Computed values

| formula | case | method | remark | result |
|---|---|---|---|---|
| amorphous SiO₂ with 4.1 OH per 100 Å² of surface | reaction O-H* + AlMe2(OiPr) → O-AlMe2* + iPrOH (AlMe2(OiPr) = isopropoxodimethylaluminium) at a full inhibitor layer of acetic acid (bound by AcOH + OH* → C2H3O2* + H2O; 3.4 per nm²), less one molecule per cell,, lateral cell area: 1.45 nm² | r2SCAN+rVV10 | not checked against measurements; one patch of a glass that a learned potential made; the slab has a lower form | ETS − E(separated reactants) -0.99 eV; activation barrier relative to the adsorbed state 0.46 eV; reaction energy with the products still adsorbed, referenced to the separated reactants -1.90 eV; reaction energy from the separated reactants to the separated products -0.87 eV |
| clean Ru(0001) | reaction [C4H9S]* + AlCl3 → Cl* + [C4H9S]AlCl2 at a full inhibitor layer of butanethiol (bound by BuSH → C4H9S* + ½ H2; 5.7 per nm²), lateral cell area: 1.57 nm² | rev-vdW-DF2//r2SCAN+rVV10 | not checked against measurements; the top may be a constrained point on the way into the layer | ETS − E(separated reactants) 1.75 eV |